Simulation summary

## gaseous SeMe(vinyl), name: methyl(vinyl)selenium
binary-encounter-Bethe (BEB) theory on G0W0 levels//ωB97X-D3(BJ) results
remark: not checked against measurements
peak position of the electron-impact ionization cross section: 66 eV

## In-Ga-Zn oxide (amorphous, 1:2:1 metal atomic ratio), Zn atom (neighbours O at 2.04, 2.04, 2.04 and 2.39 Å; H at 1.64 Å; nearest metal Ga at 2.92 Å; 1.64 Å from the defect) at an O vacancy holding one H (charge -1; as H on metal; the missing O was bonded to 1 In, 1 Ga and 1 Zn; nearest metals Ga at 1.6 Å, Zn at 1.7 Å, In at 2.5 Å, Zn at 3.2 Å and Ga at 3.2 Å)
r2SCAN ΔSCF results
remark: not checked against measurements; a learned potential made the glass; metals trap two of the electrons, and in HSE06 such forms are almost never as stable as charge +1; without the cell's charged background, about 0.2 eV higher per unit of positive charge
Zn 2p binding energy relative to the average for zinc in the defect-free film: 0.14 eV

## amorphous In-Zn-O with In:Zn = 5:1, O atom (neighbours In at 2.07 Å (which has 5 O), In at 2.13 Å (5 O), In at 2.13 Å (5 O), In at 2.22 Å (5 O)), defect-free, quenched sample 7, 1 eV broadening, energy scale calibrated to ZnO's measured peak
r2SCAN with a full core hole results
remark: not checked against measurements; a learned potential made the glass
O K-edge XANES peak height (absolute cross section, peak 1 of 3): 1.05 Mb
cross section at the 2nd of 3 maxima in the O K-edge NEXAFS: 0.70 Mb
O K-edge XANES peak cross-section (peak 3 of 3): 0.79 Mb

## β-Si3N4(10-10) with 4.5 NH2 and 4.5 NH per nm², etch step (*N)2SiF2 + HF(g) + H2O(g) → (*N)SiF3 + *NH + H2O(g) (HF breaking the Si-N back bond, with H2O as the proton's relay; once the site has reacted with 1 HF), 1.32 nm² cell
r2SCAN+rVV10 results
r(Si–F) (newly formed bond, product): 1.65 angstrom
r(N–H) (newly formed bond, product): 1.01 angstrom

## hydroxylated monoclinic ZrO2(-111) at a bridging-OH density of 4.5 nm⁻², ordered monolayer of the silanetriol C12H28O3Si (O-H* + R-Si(OH)3 → O-Si(OH)2R* + H2O, R = dodecyl), 4.51 molecules per nm², 2 per cell
rev-vdW-DF2 results
remark: this kind of calculation missed its lab check; the silanes aren't cross-linked; includes a rearrangement of the surface
monolayer thickness (top atom of the uncoated surface to top atom of the molecules, excluding H): 13.6 angstrom

## ZB indium phosphide, nitrogen–hydrogen complex (N_P–H_i), charge 0, C3v symmetry
DFT (r2SCAN) results
length of the H–N bond at the defect center in a supercell of 64 lattice sites with single-k-point sampling: 1.038 angstrom
net μ_spin: 1 μ_B

## 4H-SiC in P63mc, vanadium (V, which isn't a vacancy) on Si's site next to a vacancy of C, on the hexagonal site of C and the hexagonal site of Si, net spin 0 μB at charge -1 and 1 μB at charge -2, in a metastable form at charge -2
HISS results
remark: such values missed their lab check
full width at half maximum of the emission band at 0 K for hole capture at charge -2: 0.37 eV

## intact Al-O bond near the interface of amorphous Al2O3 on single-layer MoS2, 2.1 Å into the amorphous Al2O3 from interface 1, total charge 0, reaction: Al-O + H2 → Al-H + H-O
r2SCAN+rVV10 results
remark: one path at one site in one model; may include a change elsewhere in the stack; not checked against measurements
ΔE‡ (forward): 1.76 eV